Calculated properties

Ba2CuAuO4 [P4/mmm], neutral Cu interstitial, 32-atom cell
functional: BLYP
remark: doubtful
net spin moment of the cell: 0.001 μB

B2PSb [R3m], neutral vacancy on the Sb sublattice (site 1 of 2), periodic cell with 32 atoms
functional: r²SCAN
net spin moment of the cell: 1 μB
largest spin moment on one atom: 0.371 μB

ZnTe [F-43m], Ge substituting for Te, 1 in 16
functional: DD-RSH-CAM
remark: doubtful
net spin moment of the cell: 0.250 μB
largest spin moment on one atom: 0.057 μB

K5CuSb2 [R-3m], Ni substituting for Cu, 1 out of 4
functional: PBEsol
net spin moment of the cell: 1 μB
largest spin moment on one atom: 0.584 μB

Hf2SnS4Se2 [P3m1], As substituting for S (site 4 of 4), 1 out of 16
functional: MGGAC
net spin moment of the cell: 0.980 μB
largest spin moment on one atom: 0.280 μB

RbCuMnTe2 [Imm2], neutral Te on the Mn site, periodic cell with 30 atoms
functional: r²SCAN
net spin moment of the cell: 5.001 μB
largest spin moment on one atom: 4.195 μB

B-V2O5 [C2/c], Cl substituting for O (site 1 of 3), 3.33% Cl
functional: PBEsol
remark: doubtful: the moment doesn't fit the electron count, so bands are partly filled on this k-mesh
net spin moment of the cell: 0.584 μB
largest spin moment on one atom: 0.137 μB

RuFeIr4 [Pmmm], neutral vacancy on the Ir sublattice (next to 1 Fe, 7 Ir and 4 Ru), periodic cell with 36 atoms
functional: HSE03
remark: doubtful
net spin moment of the cell: 20.04 μB

ordered In0.5Al0.5N [Pmn2_1], neutral interstitial N, periodic cell with 32 atoms
functional: AM05
net spin moment of the cell: 1 μB
largest spin moment on one atom: 0.370 μB

Ta2NbVN4 [P-6m2], Mn substituting for vanadium, 1 out of 4
functional: BEEF-vdW
remark: doubtful
net spin moment of the cell: 1.975 μB

Sr3TiO5 [I4/mcm], Rb substituting for Sr (10-fold site), 1 out of 12
functional: HSE06
net spin moment of the cell: 1 μB
largest spin moment on one atom: 0.489 μB

AgRhGeS4 [Imma], As substituting for S (next to 1 Ag, 1 Ge and 2 Rh), 1 out of 16
functional: PBEsol
remark: doubtful
net spin moment of the cell: 0.376 μB
largest spin moment on one atom: 0.056 μB

CuIn2Se3Cl [P1], neutral In vacancy (site 2 of 2), 35-atom cell
functional: r²SCAN
net spin moment of the cell: 1 μB
largest spin moment on one atom: 0.269 μB

TaIrSi [F-43m], As substituting for Si, 1 out of 16
functional: LDA
remark: doubtful
net spin moment of the cell: 0.002 μB
largest spin moment on one atom: 0.000 μB

Cd3Zn5S5Se3 [Pm], Bi substituting for Zn (site 3 of 5), 1 out of 10
functional: r²SCAN
net spin moment of the cell: 1 μB
largest spin moment on one atom: 0.310 μB

GaP, vanadium substituting for Ga, 1 out of 27
functional: MS1
net spin moment of the cell: 2 μB
largest spin moment on one atom: 1.821 μB

Na2UF6 [P-3], Pb substituting for Na (site 1 of 3), 1 in 8
functional: PBEsol
net spin moment of the cell: 9 μB
largest spin moment on one atom: 1.928 μB

NaMnSi2O6 clinopyroxene, Sn substituting for Mn, 1 out of 4
functional: PBEsol
remark: doubtful: the cell isn't fully relaxed
net spin moment of the cell: 13 μB
largest spin moment on one atom: 3.845 μB

Cd6SSeTe4 [P3m1], Sb substituting for Te (site 3 of 4), 1 in 12
functional: optPBE-vdW
remark: doubtful: the moment doesn't fit the electron count, so bands are partly filled on this k-mesh
net spin moment of the cell: 0.554 μB
largest spin moment on one atom: 0.088 μB

Ca2MnI6, Ag substituting for Mn in a sheet, 1 out of 4
functional: r²SCAN
net spin moment of the cell: 16 μB
largest spin moment on one atom: 4.666 μB

Al2Se2Te [I41md], Bi substituting for Se, 1 in 16
functional: AM05
net spin moment of the cell: 0.999 μB
largest spin moment on one atom: 0.258 μB

D019 Ni3In, Pt substituting for Ni, 1 out of 18
functional: PBEsol
remark: doubtful
net spin moment of the cell: 2.915 μB

ordered Hg0.25Zn0.75Se [P3m1], Ag substituting for Hg, 1 out of 4
functional: PBEsol
remark: doubtful: the moment doesn't fit the electron count, so bands are partly filled on this k-mesh
net spin moment of the cell: 0.555 μB
largest spin moment on one atom: 0.085 μB

ordered Ga0.375Al0.625P [R3m], Pb substituting for Ga (site 1 of 3), 1 out of 9
functional: LDA
remark: doubtful
net spin moment of the cell: 0.232 μB
largest spin moment on one atom: 0.044 μB